Crystal; Symmetry; System; Theory; Remark; Result
amorphous In-Ga-Zn oxide (In:Ga:Zn = 4:1:1); -; "O atom (bonded to 4 In; 2.81 Å from the defect) at an O vacancy holding one H (charge -1; as H on metal; the missing O was bonded to 3 In and 1 Zn; nearest metals In at 1.9 Å, Zn at 2.2 Å, In at 2.3 Å, In at 2.5 Å and Ga at 3.2 Å)"; LAK on r²SCAN geometries; "such values missed their lab check; a learned potential made the glass; it may ionize in a larger cell; metals trap two of the electrons, and in HSE06 such forms are almost never as stable as charge +1"; ¹⁷O QCC (C_Q) 2.91 MHz
hydroxylated wurtzite ZnO(10-10), with 3.0 terminal OH, 3.0 bridging OH and 3.0 H2O per nm²; -; "C atom (in C2H5S; bonded to 2 H, C and S) of reacted EtSH (split into C2H5S (on Zn) and H2O (with OH from the slab, with no bond to the surface)), coverage 0.75 per nm²"; r²SCAN+rVV10; other products may be lower; "carbon–hydrogen bond length 1.09 angstrom; length of the C–C bond 1.52 angstrom; carbon–sulfur bond length 1.83 angstrom; z − z(top heavy atom of the adsorbate-free surface) 1.7 angstrom"
the reaction CH3OH* → CH2OH* + H* on Mo(110) precovered with 7.1 CO per nm²; -; 1.12 nm² cell; harmonic transition-state theory on optB88-vdW//rev-vdW-DF2; "the same calculation in rev-vdW-DF2 missed its lab check on clean surfaces' barriers; any barrier to entering the layer is left out"; common logarithm of the reaction probability per surface collision from the gas phase at 300 °C, layer blocking not included -0.6
Ni₂Al₃; No. 164; free-standing 1.2 nm thick (11-20) film, number of atomic layers N = 6; r²SCAN; -; "relaxed interlayer spacing d_1,2 (layers numbered from the top) 1.974 angstrom; relaxed interlayer spacing d_2,3 (layers numbered from the top) 2.004 angstrom; relaxed interlayer spacing d_3,4 (layers numbered from the top) 2.004 angstrom"
amorphous In-Ga-Zn oxide (In:Ga:Zn = 2:3:1); -; "O atom (bonded to 2 Ga; 2.65 Å from the defect) at interstitial H (charge -1; as H on metal; nearest metals Ga at 1.6 Å, In at 2.0 Å, Zn at 3.0 Å, Ga at 3.1 Å and In at 3.5 Å)"; r²SCAN; "not checked against measurements; a learned potential made the glass; usually not the lowest form at this charge; includes a lasting rearrangement of the glass; without the cell's charged background, about 0.2 eV higher per unit of positive charge; with the core hole its sign may differ"; "initial-state O 1s core-level shift (CLS) from the mean O binding energy in the defect-free film -0.68 eV; defect-induced initial-state shift in the O 1s binding energy of the same atom -0.05 eV"
CH2CH2OH adsorbed on Ru(0001) precovered with 1.9 (Cp) per nm²; -; 1.59 nm² cell; r²SCAN+rVV10//rev-vdW-DF2; the same calculation in rev-vdW-DF2 missed its lab check on clean surfaces; formation energy taking CH₄(g), H₂O(g) and H₂(g) as reference states 1.34 eV
(001)-oriented silicon with a chemisorbed hydrogen adlayer (2×1 reconstruction); -; "reaction Ga(CH3)3(g) + H* → Ga(CH3)2* + CH4(g) (exchange with a surface group; the two bonds swap partners) at a surface Ge atom next to Si, in-plane supercell area of 2.36 nm²"; RPBE//r²SCAN+rVV10; not checked against measurements; "activation energy Ea measured from the adsorbed state 0.98 eV; energy of the transition state with respect to the infinitely separated reactants 1.25 eV; backward activation energy from the adsorbed product complex 1.85 eV; overall ΔE‡ including the desorption step (greatest rise from any state to any that follows it) 1.25 eV"
indium zinc oxide (amorphous, 1 In per 2 Zn); -; "O atom (bonded to 1 In and 2 Zn; to 2 In and 2 Zn without the defect; 1.89 Å from the defect) at interstitial H (charge +1; as a hydroxyl; nearest metals Zn at 2.4 Å, Zn at 2.5 Å, Zn at 2.6 Å, In at 2.7 Å and Zn at 3.0 Å)"; r²SCAN; "not checked against measurements; a learned potential made the glass; without the cell's charged background, about 0.2 eV higher per unit of positive charge; with the core hole its sign may differ"; "initial-state O 1s core-level shift (CLS) from the mean O binding energy in the defect-free film -0.20 eV; defect-induced initial-state shift in the O 1s binding energy of the same atom -0.31 eV"
HfZrO₄; No. 7; vacancy–Mg defect pair (V_O–Mg_Hf), on the O sublattice with 2 Hf and 1 Zr neighbours, average bond length 2.11 Å, total magnetization 1 μB for q = -1 and 0 μB for q = -2, in a metastable structure at q = -2; HSE; such barriers missed their lab check, and real ones can be far lower; "classical thermal barrier for electron capture from the 1D configuration-coordinate model, starting charge state -1 0.00 eV; Eb (Marcus), electron capture, q = -1 0.00 eV"
melt-quenched amorphous InGaZnO₄ (quench rate 270 K/ps); -; O atom (neighbours Zn at 1.89 Å (which has 4 O), Zn at 1.94 Å (4 O), Zn at 2.08 Å (5 O), In at 2.11 Å (6 O)), defect-free quenched configuration #7, spectral broadening 1 eV, measured ZnO peak used as the energy calibration standard; r²SCAN with a full core hole; "such values missed their lab check; a learned potential made the glass"; "leading-edge position of the O K-edge XAS at σ_abs = 0.25 Mb 532.13 eV; normalized first moment of the O K-edge XAS spectrum over 528–548 eV 538.88 eV; O K-edge XAS peak position (1st of 4 peaks) 533.9 eV; position of the 2nd of 4 oxygen K-edge absorption peaks 536.2 eV; O K-edge XAS peak energy E_peak (3rd of 4) 538.4 eV; energy of the 4th of 4 peaks in the oxygen K-edge X-ray absorption spectrum 545.5 eV"
amorphous In-Ga-Zn oxide (In:Ga:Zn = 3:2:1); -; "In atom (bonded to 5 O; 2.92 Å from the defect) at an O vacancy holding two H (charge 0; as two H on metals; the missing O was bonded to 3 In and 1 Ga; nearest metals In at 2.1 Å, Ga at 2.2 Å, In at 2.4 Å, In at 2.4 Å and Ga at 3.7 Å)"; LAK on r²SCAN geometries; "such values missed their lab check, which had only other elements; a learned potential made the glass; the sign means little, as η is near 1"; ¹¹⁵In quadrupolar coupling constant C_Q 188 MHz
wurtzite AlN with Si on 4.17% of the cation sites and C on 4.17% of the anion sites; -; stress-free, one quasi-random Al46Si2C2N46 cell, uniform polarization reversal through the layered hexagonal structure; r²SCAN+rVV10; -; "mean anion–cation relative displacement 1.177 angstrom; average dynamical charge per anion along the switching path -3.01 e"
InAl7N8; Cm; B on In's site, an ordered alloy; HSE; -; "shortest B–N bond length, q = +1 1.53 angstrom; off-center distance of the B dopant, charge state +1 0.51 angstrom"
TaCl₅ adsorbed on the bare (100) facet of Cu; -; undissociated, 0.99 molecules/nm²; r²SCAN+rVV10; -; "distortion energy of the surface on adsorption 0.08 eV; adsorbate deformation energy 1.67 eV; interaction energy of the deformed adsorbate and surface -3.96 eV; E_ads,nl (nonlocal dispersion part of the adsorption energy) -0.78 eV; change in zero-point energy upon adsorption 0.00 eV; highest harmonic vibrational frequency of the adsorbate 349 cm^-1"
MFM capacitor at V = 0 (film: Pca21 HfO₂ (001), both electrodes: Cr (110)); -; abrupt single-domain model, 8 cation planes across the film, bcc Cr lattice-matched to the film by strain, cubic fluorite as the polarization reference; r²SCAN+rVV10; not checked against measurements; "principal strain ε_min of the electrode constrained to the film lattice (negative if compressive) -1.9 %; higher principal epitaxial strain of the electrode on the film (tensile positive) 5.4 %"
Mo3Al; Pm-3n; Cr3Si-type structure, in shear on (011) along [100], other stresses relaxed; r²SCAN; -; "shear component of the Cauchy stress at an imposed shear strain of 1.4% 1.57 GPa; shear component of the Cauchy stress at an imposed shear strain of 3.5% 3.90 GPa; shear component of the Cauchy stress at an imposed shear strain of 7% 7.71 GPa; shear component of the Cauchy stress at an imposed shear strain of 10.5% 11.4 GPa; shear component of the Cauchy stress at an imposed shear strain of 14% 14.8 GPa; shear component of the Cauchy stress at an imposed shear strain of 17.5% 17.8 GPa"
SiH₃CH₃* → SiH₂CH₃* + H* over Ni/Si-terminated NiSi(111) carrying 1.9 dmap/nm²; -; 1.54 nm² cell, dmap: 1-dimethylamino-2-propoxide; r²SCAN+rVV10//rev-vdW-DF2; "the same calculation in rev-vdW-DF2 missed its lab check on clean surfaces' barriers; an adsorbed state may be short-lived; the layer has a lower arrangement that the search missed; the saddle has no imaginary mode on a rigid slab; the barrier may be too low, as DFT didn't follow the whole path; the top lies below the separated reactants or products"; activation energy (Ea) relative to the adsorbed reactant state -0.14 eV
surface reaction CH₃CH₂OH(ads) + F(ads) → CH₃CH₂O(ads) + HF(ads) on Pt(111); -; -; harmonic transition-state theory on rev-vdW-DF2; this method missed its lab check on barriers; log10(k_rev/s⁻¹) at 300 °C, per site at unit coverages 10.9
am-Ga₂O₃; -; "O atom (bonded to 3 Ga; 3.12 Å from the defect) at an O vacancy (charge 0; the missing O was bonded to 3 Ga; nearest metals Ga at 1.5 Å, Ga at 1.6 Å, Ga at 2.1 Å, Ga at 3.2 Å and Ga at 3.4 Å)"; r²SCAN; "such values missed their lab check; a learned potential made the glass"; "¹⁷O QCC (C_Q) 5.06 MHz; η (EFG) 0.39"
indium zinc oxide (amorphous, 1 In per 5 Zn); -; "O atom (bonded to 4 Zn; 2.65 Å from the defect) at an O vacancy with one H 3.5 Å away (charge -1; as H on metal; the missing O was bonded to 1 In and 3 Zn; the metals nearest to the vacant site are In at 1.6 Å, Zn at 1.9 Å, Zn at 2.6 Å, Zn at 2.6 Å and Zn at 3.0 Å)"; r²SCAN; "not checked against measurements; a learned potential made the glass; metals trap two of the electrons, and in HSE06 such forms are almost never as stable as charge +1; includes a lasting rearrangement of the glass; without the cell's charged background, about 0.2 eV higher per unit of positive charge; with the core hole its sign may differ"; "initial-state O 1s core-level shift (CLS) from the mean O binding energy in the defect-free film 0.49 eV; defect-induced initial-state shift in the O 1s binding energy of the same atom 0.46 eV"
the reaction Co(Me-amd)2* → Co(Me-amd)* + Me-amd* on Si-terminated CoSi2(111) precovered with 8.1 Cl per nm²; -; 1.49 nm² cell, Me-amd: N,N'-dimethylacetamidinate; harmonic transition-state theory on optB88-vdW//rev-vdW-DF2; "the same calculation in rev-vdW-DF2 missed its lab check on clean surfaces' barriers; the surface itself rearranges; includes a transfer of charge that depends on the cell, and is probably overstated; the layer rearranges into a higher form than its reference, and a lower one may exist; only an estimate, as no saddle converged; may be too fast, as any rise to the separated fragments isn't counted"; "log10 k_fwd (s⁻¹) at 200 °C -21.7; log10 k_fwd (s⁻¹) at 300 °C -16.1; log10 k_fwd (s⁻¹) at 400 °C -12.2"
gaseous SnMe3Et; -; name: ethyltrimethyltin; G0W0@ωB97X-D3(BJ)//ωB97X-D3(BJ); not checked against measurements; "electron binding energy of occupied level 8, numbered downward from the highest with degenerate levels taken together 15.1 eV; electron binding energy of occupied level 9, numbered downward from the highest with degenerate levels taken together 15.2 eV; electron binding energy of occupied level 10, numbered downward from the highest with degenerate levels taken together 20.0 eV; electron binding energy of occupied level 11, numbered downward from the highest with degenerate levels taken together 21.8 eV; electron binding energy of occupied level 12, numbered downward from the highest with degenerate levels taken together 22.3 eV; electron binding energy of occupied level 13, numbered downward from the highest with degenerate levels taken together 23.8 eV"
amorphous H₁₂Si₁₀₈ (a-Si:H, 10 at.% H); -; reaction Si-H + H2S → Si-SH + H2 of one molecule with one Si-H bond, scissile Si–H bond of 1.5 Å, picked for low TS energy, attacked Si bound to 1 H and 3 Si, leaving H bound to 1 Si; r²SCAN+rVV10; "this method missed its lab check on reaction energies; a learned potential made the glass; some cells of the glass have a lower form"; E_products − E_reactants (free molecule and empty glass as reactants, byproduct removed to the gas phase) -0.28 eV
AlN; -; H–Hf defect pair (Hᵢ–Hf_Al), charge +1, spin 1/2, about Cs symmetry, nucleus: N with 4 Al at 1.89 to 1.90 Å, 2.29 Å from the atom with the most spin; r²SCAN on HSE06 geometries; this charge is never the stable one; "¹⁴N quadrupole coupling constant e²qQ/h -0.10 MHz; spin density integrated over the atom's Voronoi cell 0.068 electrons"
non-crystalline In–Ga–Zn oxide with [In]:[Ga]:[Zn] = 1:1:4; -; "O atom (bonded to 4 Zn; 2.76 Å from the defect) at an O vacancy holding two H (charge 0; as two H on metals; the missing O was bonded to 1 In, 1 Ga and 2 Zn; nearest metals Ga at 1.8 Å, Zn at 2.1 Å, In at 2.4 Å, Zn at 2.6 Å and Ga at 3.3 Å)"; HSE06 on r²SCAN geometries; "such values missed their lab check; a learned potential made the glass"; ¹⁷O QCC (C_Q) 1.37 MHz
amorphous In-Ga-Zn oxide (In:Ga:Zn = 1:3:6); -; "Zn atom (bonded to 4 O; 3.08 Å from the defect) at interstitial H (charge -1; as H on metal; nearest metals Zn at 1.7 Å, Zn at 1.7 Å, Zn at 3.1 Å, Zn at 3.1 Å and Zn at 3.3 Å)"; HSE06 on r²SCAN geometries; "such values missed their lab check; a learned potential made the glass; usually not the lowest form at this charge"; ⁶⁷Zn quadrupolar coupling constant C_Q -29.9 MHz
gallium zinc oxide (amorphous, 1 Ga per 2 Zn); -; Zn atom (bonded to 4 O at 1.87 to 2.06 Å), melt-quench model no. 4, without defects; r²SCAN; "such values missed their lab check; a learned potential made the glass"; "⁶⁷Zn quadrupolar coupling constant C_Q -23.2 MHz; η (EFG) 0.80"
amorphous In-Ga-Zn oxide (In:Ga:Zn = 1:4:1); -; O atom (bonded to 1 In, 1 Ga and 1 Zn at 1.84 to 2.08 Å), defect-free, quenched sample 6; HSE06 on r²SCAN geometries; "such values missed their lab check; a learned potential made the glass"; ¹⁷O QCC (C_Q) 4.85 MHz
Rh; No. 225; cleavage through a sheet of Pt on Rh sites in the (111) plane, Pt coverage 4.0 atoms nm⁻² or 1 per 4 primitive 1×1 cells, no net cell charge, cleavage through a 2.19 Å interlayer gap; PBEsol on rescaled r²SCAN geometries; "not checked against measurements; may be of another magnetic state"; relaxed work of separation W_sep (both surfaces combined) 4.67 J m⁻²
HF-induced splitting of VO(OH)₂-OVO(OH)₂ (V₂O₅ model cluster) at its V–O bond with H₃O⁺ as co-reactant under aqueous conditions; -; pathway with the new ligand coordinating to the metal first, 3 additional explicit waters, preformed etchant complex at 1 mol/L; PBE0-D3(BJ)/SMD//B3LYP-D4; "this method missed its lab check; no saddle was found, so a constrained structure stands in for it; a structure keeps a stray imaginary mode; includes the metal's uptake of water; the metal may hold too few waters; forms with a further bridge, which can be much lower, were left out"; ΔG of TS2 vs. separated reactants (V–O cleavage, 25 °C) 55.3 kJ mol⁻¹
non-crystalline In–Ga–Zn oxide with [In]:[Ga]:[Zn] = 3:1:1; -; "Ga atom (bonded to 4 O; 3.42 Å from the defect) at an O vacancy (charge +2; the missing O was bonded to 3 In; nearest metals In at 2.4 Å, In at 2.5 Å, In at 3.0 Å, Zn at 3.1 Å and In at 3.2 Å)"; LAK on r²SCAN geometries; "such values missed their lab check; a learned potential made the glass"; ⁷¹Ga QCC (C_Q) 19.7 MHz
gaseous SnMe2(OMe)2; -; name: dimethoxodimethyltin; binary-encounter-Bethe (BEB) theory on Hartree-Fock orbitals with an ωB97M-V threshold; not checked against measurements; electron-impact total ionization cross section (TICS) at 10 eV 0.0495 Å²